First-principles data

NH3* → NH2* + H* on the Si-terminated NiSi2(111) surface by r²SCAN+rVV10//rev-vdW-DF2 (remark: not checked against measurements) => reaction energy (each species adsorbed separately) -0.36 eV
reaction Me-amd* + O* → CH3NC(CH3)NCH2* + OH* on Ru(10-11), Me-amd: N,N'-dimethylacetamidinate by optB88-vdW//rev-vdW-DF2 (remark: not checked against measurements) => reaction energy (each species adsorbed separately) 0.30 eV
reaction of adsorbed MoOCl4 with adsorbed BH2 to form adsorbed MoOCl3 and BH2Cl on Mo(321) by rev-vdW-DF2 (remark: this method puts whole depositions too far uphill) => reaction energy (each species adsorbed separately) -0.08 eV
the reaction SiHOC(CH3)(CHC(CH3)(O))* → SiOC(CH3)(CHC(CH3)(O))* + H* on Ni(111) by r²SCAN+rVV10//rev-vdW-DF2 (remark: not checked against measurements) => reaction energy (each species adsorbed separately) -0.02 eV
(101) face of α-cristobalite (SiO2) bearing 4.9 single silanols (≡Si–OH) per square nanometre, reaction O-WF5* + H → O-WF4* + HF (ligand's removal by a hydrogen atom; following O-H* + WF6 → O-WF5* + HF; the grafted W is bonded to one O of the surface), periodic cell with a 1.63 nm² cross section by RPBE//r²SCAN+rVV10 (remark: not checked against measurements) => reaction energy (from the separated reactants to the separated products) -0.82 eV, reaction energy (from the separated reactants to the separated products, at the best site found) -0.78 eV, reaction energy (from the separated reactants to the adsorbed products, before desorption) -0.87 eV, desorption energy of the gaseous product 0.05 eV
stepped Si(001)-(2×1) with rebonded SB steps, Cl-terminated except at the reaction site, reaction Br* + H* → HBr(g) (recombinative desorption) at two neighbouring rebonded atoms at a step's foot (Si-Br and Ge-H), 4.73 nm² slab cell by r²SCAN+rVV10 (remark: not checked against measurements) => reaction energy (to the separated products) 2.89 eV, reaction energy (to the adsorbed products, before desorption) 2.31 eV, desorption energy of the gaseous product 0.58 eV
clean Ge(100) surface in the p(2×2) buckled-dimer reconstruction, etch step (*Ge)2(*GeF)GeF → (*Ge)2GeF2 + *Ge (F moving from its neighbour; once the site has reacted with 1 F2), lateral cell area of 1.28 nm² by rev-vdW-DF2//r²SCAN+rVV10 (remark: not checked against measurements) => reaction energy 0.99 eV
Ti(NH2)* → Ti* + NH2* on the N/Ti-terminated (100) surface of TiN by r²SCAN+rVV10//rev-vdW-DF2 (remark: this method puts whole depositions too far uphill) => reaction energy (each species adsorbed separately) 1.63 eV
formation of SiH3* and Cl* from SiH3Cl* on the Ni/Si-terminated NiSi(111) slab at an initial coverage of 2.6 Si* per nm², simulation cell of 1.16 nm² in the surface plane by RPBE//rev-vdW-DF2 (remark: not checked against measurements) => reaction energy (each species adsorbed separately) -0.77 eV
a-Sc2O3, reaction Sc-O + H2O → Sc-OH + H-O of one molecule with one Sc-O bond, at one 2.11 Å bond picked for a low transition state and for a low product, with the attacked Sc bonded to 6 O, and the leaving O to 4 Sc at angles of 101°, 104° and 113° to the bond by r²SCAN+rVV10 (remark: this method missed its lab check on reaction energies; a learned potential made the glass; other bonds change too; the search is unsure in glasses with a metal; the attacked bond doesn't fully break) => reaction energy (from the free gas and the empty glass, negative if favourable) -0.97 eV
the reaction COH* → OH* + C* on Al-terminated γ-TiAl(110) by r²SCAN+rVV10//rev-vdW-DF2 (remark: not checked against measurements; the slab's lower magnetic state isn't used) => reaction energy (each species adsorbed separately) -1.65 eV
the reaction Al(dmap)(CH3)2* → Al(CH3)2* + dmap* on Al/Ni-terminated NiAl(110), dmap: 1-dimethylamino-2-propoxide by rev-vdW-DF2 (remark: this method puts whole depositions too far uphill) => reaction energy (each species adsorbed separately) 0.39 eV
pristine Cu(111), reaction [C5H7O2]* + Hf(NEtMe)4 → NEtMe* + [C5H7O2]Hf(NEtMe)3* (Hf(NEtMe)4 = tetrakis(ethylmethylamido)hafnium) at a full inhibitor layer of acetylacetone (enol) (bound by Hacac → C5H7O2* + ½ H2; 2.7 per nm²), less one molecule per cell,, lateral cell area: 1.48 nm² by r²SCAN+rVV10 (remark: not checked against measurements; a product has no bond to the surface, and might desorb) => reaction energy (from the separated reactants to the adsorbed products) -1.98 eV
CHC(O)O* → CO2* + CH* on Rh(211) by RPBE//rev-vdW-DF2 (remark: not checked against measurements) => reaction energy (each species adsorbed separately) -0.49 eV
reaction TiCp2* → Ti(Cp)* + (Cp)* on Si-terminated C54-TiSi2(111) by rev-vdW-DF2 (remark: this method puts whole depositions too far uphill; the surface itself rearranges) => reaction energy (each species adsorbed separately) -0.81 eV
the reaction Mo(NH2)(HI)* → Mo(NH2)* + HI* on Mo/N-terminated β-Mo2N(001) by RPBE//rev-vdW-DF2 (remark: this method puts whole depositions too far uphill) => reaction energy (each species adsorbed separately) 0.45 eV
decomposition of adsorbed Ti(CH3C(CH2)CH3)(CH3)Cl2 into adsorbed Ti(CH3)Cl2 and adsorbed CH3C(CH2)CH3 on the Al-terminated (110) surface of Al3Ti by RPBE//rev-vdW-DF2 (remark: this method puts whole depositions too far uphill) => reaction energy (each species adsorbed separately) -0.32 eV
CNH* → NH* + C* on Ru/Si-terminated RuSi(110) (CsCl structure) by RPBE//rev-vdW-DF2 (remark: not checked against measurements) => reaction energy (each species adsorbed separately) 0.83 eV
the reaction SiHCl3* → SiCl3* + H* on Si-terminated NbSi2(10-12) by r²SCAN+rVV10//rev-vdW-DF2 (remark: not checked against measurements) => reaction energy (each species adsorbed separately) -0.90 eV
W(110) with 3.5 F per nm² on its terrace, etch step *WO2 + *F → WO2F(g) (the W is an adatom, and takes F from the terrace), 1.13 nm² cell by r²SCAN+rVV10 (remark: not checked against measurements; the open-shell product is less sure) => reaction energy (to the separated products) 5.55 eV, desorption energy of the gaseous product 5.73 eV
H-terminated Si(111) with one H per top-layer Si atom, etch step Cl(g) → Cl (on the site's own Si), with none of the surface's bonds parted (the first reaction of Cl• near the Si-Si back bond of (*Si)3SiCl), lateral cell area of 1.15 nm² by rev-vdW-DF2//r²SCAN+rVV10 (remark: not checked against measurements; its electronic state is in doubt; without the halogen atom's spin-orbit coupling) => reaction energy (from the separated reactants to the product) -1.40 eV
the reaction CH2OH* → CHOH* + H* on Ir(111) by optB88-vdW//rev-vdW-DF2 (remark: not checked against measurements) => reaction energy (each species adsorbed separately) -0.29 eV
clean m-HfO2(001), etch step (*Cl)3(*O)(*OH)HfCl → the surface without it + HfCl4(g) (HfCl4 leaving; once the site has reacted with 4 HCl), lateral cell area of 1.06 nm² by r²SCAN+rVV10 (remark: not checked against measurements; it's only for a move to another site; the surface is metastable, as it has a lower form) => reaction energy (to the adsorbed products, before desorption) -0.97 eV
reaction HfI* + H* → Hf* + HI* on Si-terminated HfSi(210) (axes b < c < a) by RPBE//rev-vdW-DF2 (remark: this method puts whole depositions too far uphill) => reaction energy (each species adsorbed separately) 2.22 eV